amorphous In-Ga-Zn-O (In:Ga:Zn = 1:2:1), metal with a share of the trapped electrons at an O vacancy (charge 0); LAK on r2SCAN geometries (remark: such values missed their lab check, which had only other elements; a learned potential made the glass; some sites include a lasting rearrangement of the glass); average absolute ¹¹⁵In quadrupole coupling constant C_Q for the 4 sites where In is bonded to 5 O: 182 MHz
bare RuO2(110), ordered monolayer of the sulfonic acid C8H18O3S (R-SO3H → RSO3* + H*, R = octyl, H* on a surface anion), 5.1 molecules per nm², 2 per cell; optB88-vdW on rev-vdW-DF2 geometries (remark: not checked against measurements; r2SCAN+rVV10's magnetism here may be an artefact; noisy by about 0.05 eV); surface work function prior to functionalisation: 5.75 eV
bilayer of a-La2O3 on top of a-HfO2, O atom (bonded to 3 La at 2.31 to 2.36 Å; 3.9 Å from the defect's centre; 6.3 Å into the amorphous La2O3 from the interface) at an O vacancy (charge +2; 3.5 Å into the amorphous La2O3 from the interface) in a stack; r2SCAN ΔSCF on HSE06 geometries (remark: atoms' shifts narrowly missed their lab check; one small model of the interface; includes a wider rearrangement of the stack); O 1s BE shift vs. the same atom without the defect: 0.25 eV
amorphous In-Ga-Zn-O (In:Ga:Zn = 2:1:1), O atom (of those within 4 Å) whose 1s level changes most at an O vacancy holding one H (charge -1; with two electrons trapped on metals); LAK on r2SCAN geometries (remark: such values missed their lab check; a learned potential made the glass; most sites may ionize in a larger cell; some sites aren't minima in HSE06; some sites include a lasting rearrangement of the glass; most sites are probably less stable than at charge +1); ¹⁷O quadrupole coupling constant magnitude C_Q averaged over the 5 sites where the ¹⁷O bonds to 3 In: 4.94 MHz; mean absolute nuclear quadrupole coupling constant C_Q of oxygen-17 across the 3 sites bonded to 3 indium and 1 zinc neighbours: 1.97 MHz; mean ¹⁷O abs(C_Q), 5 sites bonded to 1 In, 1 Ga and 1 Zn: 4.05 MHz
polar orthorhombic hafnia in No. 29, C atom occupying an O lattice site paired with a Ti atom occupying a Hf lattice site, charge +1, spin 1/2, on the O site with 3 Hf at a mean 2.10 Å, about C1 symmetry, nucleus: Hf with 7 O at 2.09 to 2.27 Å, 3.11 Å from the atom with the most spin; r2SCAN on HSE06 geometries (remark: hardly checked against measurements for such a metal; this charge is never the stable one; the electron may be partly the host's own; the isotropic part lacks core polarization); isotropic hyperfine coupling constant of ¹⁷⁷Hf: 19.5 MHz; ¹⁷⁷Hf dipolar HFC A_dip (A∥ = A_iso + 2A_dip): 1.35 MHz
zirconium disilicide in No. 63, Be atom occupying a Si lattice site, energetically preferred site among the inequivalent ones; RPBE on r2SCAN geometries (remark: not checked against measurements); solution energy of Be relative to bulk Be and bulk Si: 0.00 eV
bare CoSi2(111), ending in a Si-Co-Si trilayer, ordered monolayer of the carboxylic acid C11H5F17O2 (R-COOH → RCOO* + ½ H2, R = 1H,1H,2H,2H-perfluorodecyl), grafting density 2.73 molecules/nm², 1 per simulation cell; BEEF-vdW on rev-vdW-DF2 geometries (remark: not checked against measurements); monolayer formation energy per molecule from the uncoated substrate and the vapor (negative values favorable): -1.47 eV; surface work function prior to functionalisation: 5.36 eV
alpha-Al2O3 in R-3c, Ga on Al's site next to Ge on Al's site, charge -1; r²SCAN; average partial charge from Bader analysis of 3 oxygen atoms 1.6 Å away from the defect center: -1.54 e; average partial charge from Bader analysis of 6 oxygen atoms 2.9 Å away from the defect center: -1.60 e; average partial charge from Bader analysis of 2 aluminum atoms 2.9 Å away from the defect center: 2.52 e; average partial charge from Bader analysis of 3 aluminum atoms 3.0 Å away from the defect center: 2.52 e; average partial charge from Bader analysis of 2 oxygen atoms 4.6 Å away from the defect center: -1.68 e
diamond cubic silicon in No. 227, Bi substitutional paired with the Cl interstitial, total magnetization (μB): 1 for q = +1, 0 for q = 0; DD-r2SCAN (remark: it has rearranged away from the named sites; one charge is never the lowest (negative U); the pair isn't bound at some charges; such values missed their lab check); PL band width W(0 K) for electron capture by the +1 state: 0.07 eV; free-to-bound emission linewidth at 0 K (hole capture in charge state 0): 0.07 eV
w-aluminum nitride, Os atom occupying an Al lattice site, q = 0, S = 1/2, approximate Cs symmetry; r2SCAN on HSE06 geometries; total spin population on the Al atoms: 0.09 electrons; total spin population on the N atoms: 0.28 electrons; total spin population on the Os atoms: 0.62 electrons
magnesium oxide in No. 225, N atom occupying an O lattice site paired with the O vacancy, charge +2, spin 1/2, about C2 symmetry, nucleus: Mg with 5 O at 2.03 to 2.11 Å and 1 N at 2.19 Å, 2.19 Å from the atom with the most spin, mean of 2 alike; HSE (remark: the isotropic part lacks core polarization); ²⁵Mg Fermi contact term a_iso: -4.26 MHz; axial component b of the ²⁵Mg hyperfine tensor (A∥ = A_iso + 2b): -1.89 MHz
near-interface Si dangling-bond defect in HfO2/Si(001) (three Si neighbors) after substitution of Sb for the undercoordinated atom, 0.6 Å below the upper HfO2/Si(001) interface (interface 1), in the Si; HSE (remark: one site in one model); total spin moment in charge state 0: 0.00 μ_B; shortest interatomic distance from the Sb atom to a bonded neighbour, Si, charge state 0: 2.565 Å; Q(Sb) from IAO analysis, charge state 0: 0.02 e
Ru(0001), with a full layer of H in fcc hollows, C atom (in a molecule with no bond to the surface; bonded to 3 H and C; one of 2 alike) of intact adsorbed Ru(EtCp)2, coverage 0.99 per nm²; RPBE ΔSCF on r2SCAN+rVV10 geometries (remark: its lab check passed, but had no case like this); C 1s binding energy (referenced to the Fermi level, calibrated to one measured line): 284.26 eV
amorphous InGaZnO4 surface carrying 6.9 × 10¹⁴ OH/cm², band of the bend of OH bonded to In and Zn (the higher in wavenumber of 2 such; one mode per cell) at the reacting site after the step O-H* + O-AlMe2* → (O)2AlMe* + CH4 (earlier: AlMe3 monomer binds at O-H and loses Me as CH4), in-plane cell area of 1.2 nm²; GGA-PBEsol (remark: not checked against measurements; one small patch, and a learned potential made the glass; another conformer than in r2SCAN+rVV10; the product may have lower forms; rough, from few k-points); in-plane IR intensity per cell (x + y): 65 km/mol
In on Si's site near the interface of amorphous SiO2 on amorphous InGaZnO4, 0.9 Å into the amorphous SiO2 from interface 2, at a site bonded to 4 O; HISS (remark: one site in one model; includes a wider rearrangement of the stack; involves a charge at which the stack's own anions bond to each other; not converged with the cell's size; the same calculation in HSE06 missed its lab check); disproportionation energy U_eff for 2 D^q → D^(q+1) + D^(q−1), q = 0: 1.13 eV
single Hf atom on freestanding 1T-TiS2 monolayer with one S vacancy in the top S layer; r2SCAN+rVV10 (remark: not checked against measurements; the atom pulls one of the sheet's from its place; a trap on the path costs more to leave; from below, a trap on the path costs more to leave); activation energy for passing through the sheet from above, starting from the landing site: 0.89 eV; ΔE‡ for upward passage through the sheet, relative to the landing site on the lower face: 0.86 eV
Fe/Au(100), single adatom at a close-packed step; transition-state theory on RPBE with r2SCAN+rVV10's prefactor (remark: the same calculation in r2SCAN+rVV10 missed its lab check on barriers); hopping rate per path along the step edge, at its foot, at 25 °C: 32000 s⁻¹; hopping rate per path along the step edge, at its foot, at 100 °C: 1.4e+06 s⁻¹; hopping rate per path along the step edge, at its foot, at 250 °C: 9.8e+07 s⁻¹; hopping rate per path along the step edge, at its foot, at 400 °C: 1.1e+09 s⁻¹
interstitial H near the interface of orthorhombic Hf0.5Zr0.5O2(100) on amorphous Al2O3, 1.4 Å into the amorphous Al2O3 from interface 1, bonded to 1 O at charge +1, bonded to 1 Hf + 1 Zr at charge -1; HISS (remark: one site in one model; shallow levels aren't counted; its depth differs with its charge); lowest-formation-energy charge state at the VBM of orthorhombic Hf0.5Zr0.5O2: 1 e; stable charge q for EF at the CBM of orthorhombic Hf0.5Zr0.5O2: -1 e
Cd-doped wurtzite ZnO with Cd on 25% of cation sites, film orientation (0001), 0% biaxial strain, Zn36Cd12O48 simulation cell, one quasi-random structure; DFT-LDA (remark: not checked against measurements); a-axis length: 3.278 Å; unit-cell dimension along the c axis: 5.261 Å
a-In-Ga-O (cation ratio In:Ga = 2:1), O atom (bonded to 3 In; 3.01 Å from the defect) at an O vacancy with one H 2.6 Å away (charge -1; as H on metal; the missing O was bonded to 3 In and 1 Ga; the metals nearest to the vacant site are In at 1.7 Å, Ga at 2.2 Å, In at 2.2 Å, Ga at 2.5 Å and Ga at 3.5 Å); HSE06 on r2SCAN geometries (remark: such values missed their lab check; a learned potential made the glass; metals trap two of the electrons, and in HSE06 such forms are almost never as stable as charge +1); ¹⁷O NMR quadrupolar coupling parameter C_Q: 3.68 MHz
N2H4 adsorbed on Mo(321) already carrying 10.8 F adatoms per square nanometre, in-plane cell area 1.11 nm²; optB88-vdW//rev-vdW-DF2 (remark: the same calculation in rev-vdW-DF2 missed its lab check on clean surfaces; the layer rearranges into a higher form than its reference, and a lower one may exist); adsorption energy E_ads (negative = bound): -1.41 eV; adsorption energy relative to that on the clean surface (positive = destabilized): 0.44 eV
molecular O2 at an interstitial site in a-In-Zn-O (In:Zn atomic ratio 1:3), at a site beside a void where it rests at charge 0 as a triplet O2 molecule, with O bonded to Zn at 2.45 Å, In at 2.46 Å, and O bonded to Zn at 2.34 Å, Fermi level at the conduction band minimum, against O2 gas; HSE06 (relaxed in HSE06) (remark: a learned potential made the glass; not checked against measurements, and a related check on crystals missed; without dispersion; one site in one model); ΔEf (charge -1): 0.56 eV; ΔEf (charge -2): 0.26 eV
hydrogen-passivated (2×1) reconstruction of the germanium (001) surface, outside the reaction site, reaction SiH2Cl* + H* → SiH2* + HCl(g) (elimination from an adsorbed fragment; the group's Cl leaves with the other site's H) at the two atoms of one dimer (Ge-SiH2Cl and Ge-H), A = 2.56 nm² per surface cell; transition-state theory on rev-vdW-DF2//r2SCAN+rVV10 (remark: not checked against measurements; a lower path may exist); log10 of the rate coefficient in s⁻¹ for crossing the barrier from the path's starting point at 300 °C: -6.8; log10 of the rate coefficient in s⁻¹ for crossing the barrier from the path's starting point at 400 °C: -3.8; log10 of the rate coefficient in s⁻¹ for crossing the barrier from the path's starting point at 500 °C: -1.5
H interstitial close to the Ge(001)/Al2O3 interface, 2.2 Å into the amorphous Al2O3 from interface 2, the lower (001) face of Ge against Al2O3, bonded to 1 O at charge +1, bonded to 1 O at charge -1; HSE (remark: one site in one model; one charge is only metastable; the H stays a proton, with its electrons on the stack's own atoms; this method missed its lab check); trap energy ET − EV for the +1/0 transition, referenced to the Ge valence band: 1.03 eV; E_CBM(Ge) − ε(+1/0): -0.37 eV; defect level (+1/0) above EV of a-Al2O3: 3.29 eV; E_CBM(a-Al2O3) − ε(+1/0): 2.14 eV